reaction cyclo[CH2CH2CH2CH2CH2CH]* → cyclo[CH2CH2CH2CH2CHCH]* + H* on Si-terminated hexagonal MoSi2(10-11) by rev-vdW-DF2 -> TS C···H distance (bond cleavage) 1.80 Å, imaginary frequency of the transition state (magnitude, rigid slab) 595 1/cm, net QTAIM charge on the adsorbate in the transition state -0.55 e, change in forward activation energy on including zero-point energy -0.22 eV
H-passivated Si(100)-2×1 with each dimer atom bonded to one H, reaction aniline → NHPh* + H* (by N-H scission, opening one of the surface's Si-Si bonds), 1.18 nm² cell, gas at 10 Pa by transition-state theory on optB88-vdW//r²SCAN+rVV10 (remark: r2SCAN+rVV10 missed its lab check on sticking probabilities; the saddle covers only part of the step) -> Arrhenius E_a of the reaction from the adsorbed state at 250 °C 1.04 eV, decadic logarithm of the rate coefficient in s⁻¹ for reaction out of the adsorbed state at 250 °C 1.2, log k_b (base 10, backward reaction, s⁻¹) at 250 °C -1.0, base-10 logarithm of the per-site forward rate in s⁻¹ at 250 °C, assuming no reverse reaction -6.8
amorphous In-Ga-Zn oxide (In:Ga:Zn = 1:1:2), O atom (bonded to 1 In and 2 Ga; to 1 In, 1 Ga and 2 Zn without the defect; 1.56 Å from the defect) at interstitial H (charge -1; as a hydroxyl; nearest metals Zn at 2.6 Å, Zn at 2.6 Å, Ga at 2.6 Å, Ga at 2.6 Å and In at 2.9 Å) by DFT-r2SCAN (remark: such values missed their lab check; a learned potential made the glass; metals trap two of the electrons, and in HSE06 such forms are almost never as stable as charge +1; includes a lasting rearrangement of the glass) -> nuclear quadrupole coupling constant C_Q of ¹⁷O -3.90 MHz, quadrupole asymmetry parameter η 0.79
1.56 at.% Al-substituted Ge (Fd-3m, impurity density 6.8×10²⁰ cm⁻³), periodic array of neutral dopants, at the undoped r2SCAN lattice, no spin-orbit coupling, conduction band edge taken at L by TASK on r²SCAN geometries (remark: not checked against measurements) -> shift of the lowest split CBM level upon doping 0.035 eV, CB-edge spectral weight in the lowest split level 74 %, change in energy on doping of the second-lowest level arising from the conduction band edge splitting 0.273 eV, unfolded spectral weight of the second-lowest component of the split conduction band minimum 16 %
hexagonal germanium dioxide, Cl atom occupying an O lattice site (Cl_O) by DD-RSH-CAM -> Cl–Ge nearest-neighbour bond length for charge +1 2.10 Å, off-centre displacement of the Cl atom at charge +1 0.38 Å, Cl–Ge nearest-neighbour bond length for charge -1 2.32 Å, off-centre displacement of the Cl atom at charge -1 1.56 Å
gaseous CoOF2, name: difluorooxocobalt by ωB97X-D3(BJ) -> mode 1 harmonic frequency (6 modes sorted low to high) 181 1/cm, mode 2 harmonic frequency (6 modes sorted low to high) 206 1/cm, mode 3 harmonic frequency (6 modes sorted low to high) 240 1/cm, mode 4 harmonic frequency (6 modes sorted low to high) 650 1/cm, mode 5 harmonic frequency (6 modes sorted low to high) 785 1/cm, mode 6 harmonic frequency (6 modes sorted low to high) 1004 1/cm
second intermediate in the aqueous cleavage of the Si-O bond of Si(OH)-O at a bridgehead of the cage Si(OSiH2O)3SiH (a cluster model of SiO2) by acid hydrolysis with H3O⁺, 3 further explicit waters, etchant at 1 mol/L, associative path; at this point: adduct by B3LYP-D4/C-PCM -> silicon–oxygen separation along the bond to the leaving group 1.930 Å
Cl_O in amorphous In-Ga-Zn-O (In:Ga:Zn = 1:3:6), charge +1, as a chloride ion, with Cl bonded to Zn at 2.20 Å, Ga at 2.44 Å, Zn at 2.53 Å by DFT-r2SCAN (remark: a learned potential made the glass) -> highest harmonic LVM wavenumber of the defect in a rigid host 309 1/cm, Bader charge of that Cl -0.64 e
one O atom on defective freestanding ML h-BN (single V_B) by RPBE-D3(0) on r²SCAN+rVV10 geometries (remark: barely checked against measurements) -> BE at the most stable site (vs. gas-phase atom, positive if bound) 5.19 eV, energy relative to ½ O2 (at its deepest site) -2.31 eV, energy relative to an adatom on the pristine sheet (at its deepest site) -3.59 eV
gaseous ZnMe(CH2SiMe3), name: methyl(trimethylsilylmethyl)zinc by PBE0-D3(BJ)//ωB97X-D3(BJ) (remark: not checked against measurements; more diffuse functions might bind the anion more; the ion is at best metastable) -> electron affinity (adiabatic) -0.27 eV, VDE (anion) 0.24 eV
AlN(0001) with a mixed 3:1 NH2:NH3 termination, one group on every top Al atom, reaction N-H* + butanal → N-(butanal·H)*, 1.00 nm² cell by rev-vdW-DF2//r²SCAN+rVV10 (remark: r2SCAN+rVV10 missed its lab check on barriers; the polar slab has an unscreened field) -> ΔE_TS (vs. separated reactants) 0.26 eV
wz-Ga0.75Sc0.25N with O impurities on 6.25% of anion lattice sites, compensated by vacancies on 2.08% of cation lattice sites, stress-free, one quasi-random Ga35Sc12N45O3 cell by DFT-HSE06 (remark: not checked against measurements) -> k_t² 7.1 %